Computed values

## orthorhombic Sr$_{2}$MgBiSb (space group Cmc2$_{1}$)
r2SCAN+rVV10 results
m$_{h}$* (∥ a): 0.56 m₀
m*$_{h}$,∥c: 0.64 m₀
m$_{h}$* (∥ b): 0.78 m₀

## monoclinic CaB$_{12}$H$_{12}$ (space group C2/c)
DFT (r2SCAN) results
remark: elastically unstable
elastic modulus c$_{46}$: -1.7 GPa

## orthorhombic ScGe (space group Cmcm)
DFT (r2SCAN) results
real part of the relative permittivity at 633 nm: 5.6
imaginary part of the dielectric constant at a wavelength of 633 nm: 14

## rhombohedral HgMnSe$_{2}$ (space group R$\bar{3}$m)
hybrid DFT (HSE06) results
computed bandgap: 0.00 eV

## rhombohedral CaY$_{2}$MgAu$_{4}$ (space group R$\bar{3}$m)
DFT (r2SCAN) results
remark: metallic, and in good metals electrons carry most of the heat
bulk modulus divided by modulus of rigidity: 3.63
longitudinal acoustic velocity: 3.38 km s⁻¹
transverse speed of sound: 1.52 km s⁻¹
v$_{m}$: 1.71 km s⁻¹
characteristic Debye temperature Θ: 183 K
minimal lattice thermal conductivity (k$_{min}$): 0.46 W/(m K)

## monoclinic RbNaAsS$_{3}$ (space group C2/m)
r2SCAN+rVV10 results
formation energy: -0.85 eV/atom

## Ba3InAlSi2 (space group Imm2)
DFT (r2SCAN) results
electric field gradient V$_{zz}$ at In: -6.10 ×10²¹ V/m²
η of the EFG at In: 0.85
absolute value of the nuclear quadrupole coupling constant of indium: 114 MHz
highest In NQR frequency: 17.8 MHz
electric field gradient V$_{zz}$ at Al: 0.67 ×10²¹ V/m²
η of the EFG at Al: 0.10

## rhombohedral Cu$_{3}$Ni$_{3}$S$_{8}$ (space group R$\bar{3}$m)
DFT (r2SCAN) results
density of states at the Fermi level: 0.53 per eV per atom